CuMgP2O7 [#2] by r2SCAN -> elastic constant (C24) -12.1 GPa, elastic constant (C25) 25.1 GPa, elastic constant (C26) 9.6 GPa, elastic constant (C34) -10.0 GPa, elastic constant (C35) 13.7 GPa, elastic constant (C36) -8.4 GPa
Cu2MnO5 [#2] by r2SCAN+U -> gap slope with pressure 6.8 meV/GPa, calculated gap slope with log volume -0.40 eV, calculated least direct gap slope with log volume -1.32 eV, log moment slope with log volume -0.13, hydrostatic bulk modulus 58.2 GPa